Calculated properties

Q: What does HSE06 ΔSCF give for a Si atom (bonded to 4 N at 1.69 to 2.03 Å; 2.9 Å from the defect's centre; 5.2 Å into the amorphous Si3N4 from the other interface) at an N vacancy (charge +1; 5.8 Å into the amorphous Si3N4 from the interface) in a stack of SiO2 with an underlying Si3N4 layer (remark: atoms' shifts narrowly missed their lab check; one small model of the interface; atoms move off their sites; a lower structure may be missing; the frozen core made Si's shifts 12% too large in test molecules)?
A: The ΔEB(Si 2p) relative to the same atom in the defect-free system is 0.66 eV.

Q: What does PBEsol ΔSCF on HSE06 geometries give for a Si atom (bonded to 1 F at 1.61 Å and 3 Si at 2.34 to 2.42 Å; bonded to the added F; 0.7 Å into the Si from the interface) at a Si dangling bond (backed by three Si, a model of the Pb1 centre) with added F (charge 0; at the interface) in a stack of SiO2 on (001)-oriented Si (remark: atoms' shifts narrowly missed their lab check; one small model of the interface; the frozen core made Si's shifts 12% too large in test molecules)?
A: The Si 2p CLS vs. the average BE inside defect-free Si is 1.10 eV, the Si 2p initial-state shift with respect to the average binding energy in the interior of the silicon without the defect is 0.65 eV and the Si 2p final-state shift, referenced to the mean peak position in the interior of the pristine Si is 0.45 eV.

Task: estimate the r2SCAN ΔSCF on HSE06 geometries result for a Si atom (bonded to 2 O at 1.60 to 1.61 Å, 1 N at 1.84 Å and 1 Si at 2.48 Å; 1.5 Å from the defect's centre; 0.9 Å into the amorphous SiO2 from the interface) at an O vacancy (charge 0; 1.4 Å into the amorphous SiO2 from the interface) in a stack of SiO2 on (1-100)-oriented GaN (remark: atoms' shifts narrowly missed their lab check; one small model of the interface; the frozen core made Si's shifts 12% too large in test molecules).
Answer: ΔEB(Si 2p) relative to the same atom in the defect-free system -0.67 eV